formula & space group & case & method & remark & effective mass of electrons [m0] \\
\hline
Sn2GeSi3N8 & Pm & - & PBEsol & - & 0.34 \\
ordered Ga0.8Al0.2Sb & I-4, No. 82 & - & LAK & doubtful & 0.06 \\
AlIn2Ga3N6 & Cm, No. 8 & - & WC & - & 0.12 \\
BiSbS3 & P21/m, No. 11 & - & PBE+D3(BJ) & - & 0.21 \\
Pb3CdSe2Te2 & R3m, No. 160 & +0.75% shear strain between [11-20] and [1-100] & PBE & doubtful & 0.18 \\
rock-salt NaF & Fm-3m & - & r2SCAN & - & 0.57 \\
Zn3STe2 & C222, No. 21 & +2.4% biaxial strain in the (001) plane & AM05 & - & 0.10 \\
YInH6O6 & P-6, No. 174 & - & PBEsol & - & 0.37 \\